amorphous oxide of Ga and Zn in the atomic ratio 1:1, O atom (neighbours Ga at 1.86 Å (which has 3 O), Ga at 1.89 Å (4 O), Zn at 1.99 Å (4 O); H at 2.16 Å; 2.16 Å from the defect) at an O vacancy with one H 3.9 Å away (charge -1; as H on metal; the missing O was bonded to 3 Ga; the metals nearest to the vacant site are Ga at 1.3 Å, Ga at 1.5 Å, Zn at 1.8 Å, Zn at 3.2 Å and Zn at 3.3 Å) | LAK on r²SCAN geometries (remark: such values missed their lab check; a learned potential made the glass; metals trap two of the electrons) | quadrupole coupling C_Q of ¹⁷O: 6.13 MHz | field-gradient asymmetry η: 0.10